HSE06 hybrid DFT run on (101) tetragonal Ti5AlSb2 surface in I4/mcm, 11.5 Å thin film finished: work function = 3.82 eV
AM05 run on (100) orthorhombic Rb2VCl3F surface in Immm, 6.3 Å thin film (remark: not the ground state) finished: work function = 2.01 eV
r2SCAN meta-GGA run on (110) monoclinic IrBi2 surface in C2/m, 7.8 Å thin film finished: work function = 4.43 eV
r2SCAN meta-GGA run on VPd2Zn in P4/mmm, (110) surface, 3.9 Å film finished: work function = 4.54 eV
r2SCAN meta-GGA run on (001) orthorhombic ZrMoSi surface in Pnma, 12.3 Å thin film finished: work function = 4.10 eV
MS-PBEl run on LaAuAs in P3m1, (11-20) surface, 4.4 Å film finished: work function = 3.89 eV
DFT (PBEsol) run on (101) tetragonal PtIn4 surface in P4/nbm, 4.3 Å thin film finished: work function = 4.09 eV
DFT (PBEsol) run on (010) monoclinic Sr5Si4 surface in C2/m, 9.6 Å thin film finished: work function = 3.06 eV
AM05 run on (101) tetragonal CaTaGe surface in P4/nmm, 7.2 Å thin film finished: work function = 1.74 eV
r2SCAN meta-GGA run on (110) monoclinic Sc3Te2Se2 surface in C2/m, 7.4 Å thin film finished: work function = 4.10 eV
HSE06 hybrid DFT run on (100) orthorhombic Pd2PtGe2 surface in Cmc21, 5.7 Å thin film finished: work function = 4.79 eV
SG4 run on ScZrIrAg in F-43m, (110) surface, 7.0 Å film finished: work function = 3.76 eV
DFT (PBEsol) run on (10-10) hexagonal Sc2Co3Ga surface in P63/mmc, 8.6 Å thin film finished: work function = 3.55 eV
HSEsol run on (101) tetragonal YMn2Ga4 surface in I4/mmm, 12.1 Å thin film finished: work function = 4.49 eV
r2SCAN meta-GGA run on (100) tetragonal Fe4Co3Pd surface in I4/mmm, 3.8 Å thin film finished: work function = 4.57 eV
DFT (PBEsol) run on LaPdGeP in P4/nmm, (100) surface, 8.3 Å film finished: work function = 3.87 eV
DFT (PBEsol) run on Y2Pd6B in R-3m, (10-11) surface, 9.7 Å film finished: work function = 4.52 eV
DFT (PBEsol) run on (110) tetragonal Ti3TaRu4 surface in P4/mmm, 10.9 Å thin film finished: work function = 4.63 eV
TASK run on tetragonal Pd5SnTe2 in I4/mmm, 2D sheet, layer number N = 1 (remark: doubtful) finished: work function = 4.29 eV
HSE06 hybrid DFT run on TaRh in P4/nmm, (001) surface, 11.9 Å film finished: work function = 3.49 eV
DFT (PBEsol) run on UPt3 in P63/mmc, (0001) surface, 7.4 Å film finished: work function = 4.48 eV
DFT-LDA run on (11-20) trigonal WTi2SiC4 surface in P3m1, 8.1 Å thin film finished: work function = 4.05 eV
optPBE-vdW run on (10-11) rhombohedral Pt6Zn8Al surface in R-3, 11.7 Å thin film finished: work function = 4.73 eV
r2SCAN+SOC run on (100) monoclinic Au3Cu7 surface in C2/m, 6.6 Å thin film (remark: doubtful) finished: work function = 4.68 eV
r2SCAN meta-GGA run on FeNi5Ga2 in I4/mmm, (100) surface, 9.2 Å film finished: work function = 4.67 eV
HISS run on Cu2Al, (001) slab, around 11 angstroms thick, outermost aluminum swapped out for tin finished: work function = 4.65 eV
r2SCAN meta-GGA run on TiNbWAl in P4mm, (110) surface, 4.6 Å film finished: work function = 4.69 eV
HSE06 hybrid DFT run on (100) tetragonal FePd3 surface in I4/mmm, 3.8 Å thin film finished: work function = 4.48 eV
optB86b-vdW run on (110) tetragonal RhPt2Al3 surface in P4/mmm, 10.3 Å thin film finished: work function = 5.02 eV
DFT-LDA run on HfNb2Si2, (100) film, about 10 Å thick (on the ordered crystal's own axes) finished: work function = 4.40 eV
r2SCAN+rVV10 run on (10-10) rhombohedral IrRh2CoAl4 surface in R-3m, 3.6 Å thin film finished: work function = 4.36 eV
r2SCAN meta-GGA run on (10-10) hexagonal Mg3Pd2Ag3 surface in P-62m, 18.8 Å thin film finished: work function = 4.02 eV